Relaxed structures from a DFT study of CO adsorbed on bare monoclinic ZrO2(001)

They can include metastable forms and reference structures, such as a clean host or a free molecule. Learned potentials proposed many of the starting structures, and made any amorphous part.

A slab (CO65Zr32), relaxed in r2SCAN+rVV10 with the first 24 atoms held:
98
Lattice="10.2553 0 0 0 10.4642 0 0 0 27" pbc="T T F"
O 4.068 3.734 5
O 9.196 3.734 5
O 4.068 8.966 5
O 9.196 8.966 5
O 1.314 1.067 5.239
O 6.441 1.067 5.239
O 1.314 6.299 5.239
O 6.441 6.299 5.239
Zr 2.827 5.001 5.897
Zr 7.954 5.001 5.897
Zr 2.827 10.233 5.897
Zr 7.954 10.233 5.897
Zr 0.121 2.426 6.085
Zr 5.249 2.426 6.085
Zr 0.121 7.658 6.085
Zr 5.249 7.658 6.085
O 1.55 3.726 6.686
O 6.678 3.726 6.686
O 1.55 8.959 6.686
O 6.678 8.959 6.686
O 3.697 1.302 6.989
O 8.825 1.302 6.989
O 3.697 6.534 6.989
O 8.825 6.534 6.989
O 3.957 3.995 7.594
O 9.077 3.986 7.63
O 3.956 9.216 7.604
O 9.075 9.222 7.614
O 0.941 1.568 7.947
O 6.068 1.579 7.955
O 0.932 6.801 7.98
O 6.055 6.82 7.974
Zr 2.501 2.827 8.485
Zr 7.613 2.839 8.52
Zr 2.492 8.069 8.501
Zr 7.613 8.073 8.511
Zr 4.829 0.225 8.798
Zr 9.93 0.248 8.796
Zr 4.802 5.472 8.812
Zr 9.942 5.457 8.83
O 6.373 4.212 9.338
O 1.21 9.404 9.335
O 1.204 4.132 9.368
O 6.357 9.399 9.367
O 3.297 1.323 9.701
O 8.407 1.327 9.722
O 3.256 6.557 9.745
O 8.397 6.562 9.749
O 3.631 3.899 10.172
O 3.592 9.111 10.222
O 8.756 3.912 10.294
O 8.729 9.136 10.256
O 0.564 1.09 10.605
O 5.703 1.076 10.592
O 0.509 6.254 10.68
O 5.641 6.301 10.663
Zr 2.066 10.21 11.134
Zr 2.083 4.944 11.171
Zr 7.216 5.032 11.169
Zr 7.215 10.267 11.184
Zr 4.451 2.431 11.418
Zr 9.613 2.422 11.51
Zr 4.332 7.601 11.509
Zr 9.521 7.635 11.477
O 6.04 3.632 11.962
O 0.774 8.919 12.008
O 5.804 9.026 12.064
O 0.863 3.683 12.15
O 2.98 1.23 12.299
O 8.107 1.317 12.351
O 2.862 6.414 12.393
O 7.953 6.591 12.401
O 3.349 3.85 12.82
O 3.143 9.122 12.909
O 8.242 9.243 12.972
O 8.31 4.06 13.11
O 5.385 1.519 13.239
O 0.288 1.459 13.278
O 5.219 6.78 13.335
O 0.102 6.803 13.356
Zr 1.997 2.511 13.811
Zr 6.674 8.094 13.848
Zr 4.238 0.067 13.948
Zr 6.751 2.867 13.896
Zr 1.557 8.115 13.93
Zr 9.167 0.297 14.082
Zr 3.904 5.455 14.137
Zr 8.936 5.704 14.169
O 5.52 4.228 14.695
O 0.341 9.439 14.779
O 5.615 9.411 14.848
O 2.966 1.181 14.942
O 7.927 1.573 14.973
O 2.82 6.961 14.961
C 0.912 3.98 15.132
O 7.749 6.904 15.077
O 2.195 4.243 15.178
O 0.056 4.828 15.525

A slab (CO65Zr32), relaxed in r2SCAN+rVV10 with the first 24 atoms held:
98
Lattice="10.2553 0 0 0 10.4642 0 0 0 27" pbc="T T F"
O 4.068 3.734 5
O 9.196 3.734 5
O 4.068 8.966 5
O 9.196 8.966 5
O 1.314 1.067 5.239
O 6.441 1.067 5.239
O 1.314 6.299 5.239
O 6.441 6.299 5.239
Zr 2.827 5.001 5.897
Zr 7.954 5.001 5.897
Zr 2.827 10.233 5.897
Zr 7.954 10.233 5.897
Zr 0.121 2.426 6.085
Zr 5.249 2.426 6.085
Zr 0.121 7.658 6.085
Zr 5.249 7.658 6.085
O 1.55 3.726 6.686
O 6.678 3.726 6.686
O 1.55 8.959 6.686
O 6.678 8.959 6.686
O 3.697 1.302 6.989
O 8.825 1.302 6.989
O 3.697 6.534 6.989
O 8.825 6.534 6.989
O 3.954 3.99 7.609
O 9.081 3.99 7.611
O 3.952 9.221 7.614
O 9.08 9.223 7.614
O 0.931 1.582 7.968
O 6.058 1.583 7.97
O 0.93 6.816 7.97
O 6.056 6.817 7.972
Zr 2.491 2.84 8.502
Zr 7.619 2.841 8.504
Zr 2.489 8.072 8.508
Zr 7.617 8.073 8.505
Zr 4.813 0.234 8.811
Zr 9.938 0.238 8.811
Zr 4.809 5.468 8.81
Zr 9.937 5.469 8.81
O 1.232 4.186 9.335
O 6.364 4.192 9.332
O 1.231 9.418 9.339
O 6.359 9.416 9.342
O 3.272 1.328 9.732
O 8.4 1.333 9.733
O 3.267 6.558 9.737
O 8.397 6.564 9.734
O 3.618 3.897 10.236
O 8.746 3.903 10.244
O 3.612 9.124 10.252
O 8.74 9.133 10.25
O 5.652 1.039 10.646
O 0.529 1.052 10.643
O 0.524 6.281 10.646
O 5.647 6.273 10.653
Zr 2.083 5 11.161
Zr 7.206 4.997 11.167
Zr 2.08 10.231 11.169
Zr 7.202 10.226 11.175
Zr 4.396 2.394 11.472
Zr 9.529 2.399 11.476
Zr 4.391 7.617 11.493
Zr 9.521 7.627 11.48
O 5.974 3.63 11.991
O 0.835 3.656 12.008
O 0.819 8.895 12.011
O 5.952 8.877 12.015
O 8.061 1.248 12.368
O 2.926 1.252 12.371
O 2.916 6.474 12.381
O 8.052 6.478 12.373
O 3.207 3.93 12.957
O 8.331 3.934 12.983
O 3.186 9.174 12.985
O 8.311 9.167 12.994
O 0.207 1.527 13.304
O 5.33 1.511 13.298
O 5.312 6.745 13.325
O 0.193 6.758 13.306
Zr 1.65 2.822 13.885
Zr 6.779 2.804 13.879
Zr 6.75 8.04 13.9
Zr 1.627 8.062 13.894
Zr 4.058 0.236 14.084
Zr 9.186 0.24 14.081
Zr 4.024 5.447 14.107
Zr 9.173 5.477 14.083
O 0.448 4.181 14.738
O 5.613 4.182 14.714
O 0.441 9.421 14.747
O 5.564 9.41 14.744
O 2.818 1.512 14.987
O 7.947 1.502 14.983
O 7.94 6.742 14.988
O 2.816 6.796 14.985
C 3.015 4.256 16.174
O 2.794 4.068 17.259
